{"compound": "Ca6Ag16N (calcium silver nitride)", "space_group": "#229", "system": "Cd-for-Ca substitution, 1 out of 12", "method": "DFT (r2SCAN)", "density of states within about 0.4 eV of the Fermi level [states/eV per atom]": 0.339}
{"compound": "Ta-W compound Ta5W3", "space_group": "#123", "system": "neutral W-on-Ta antisite (site 1 of 3), supercell of 32 atoms", "method": "DFT (PBEsol)", "density of states within about 0.4 eV of the Fermi level [states/eV per atom]": 0.843}
{"compound": "Ca-Mg-Au compound CaMgAu2", "space_group": "#166", "system": "(11-20) face, film 9.3 angstroms in thickness", "method": "MGGAC", "density of states within about 0.2 eV of the Fermi level [states/eV per atom]": 0.426}
{"compound": "V2TiMoO8", "space_group": "Cmm2", "method": "hybrid DFT (HSE06)", "remark": "doubtful: it includes the strain energy of another functional's geometry", "formation energy [eV per atom]": -2.55}
{"compound": "Ta-Pt-Ni compound TaPt3Ni", "space_group": "#15", "system": "(001) face, film 8.9 angstroms in thickness", "method": "hybrid DFT (HSE06)", "work function [eV]": 5.14}
{"compound": "Ge2Si", "space_group": "#164", "method": "DFT (PBEsol)", "theoretical band gap [eV]": 0.33}
{"compound": "Ta-V-W compound TaV2W3", "space_group": "#123", "system": "neutral vanadium vacancy defect, supercell of 24 atoms", "method": "DFT (PBEsol)", "density of states within about 0.4 eV of the Fermi level [states/eV per atom]": 0.849}
{"compound": "Ca-Co-In compound Ca2CoIn8", "space_group": "#123", "system": "neutral Ca vacancy defect, relative to the pure elements, supercell of 33 atoms", "method": "DFT (r2SCAN)", "formation energy [eV]": 1.92}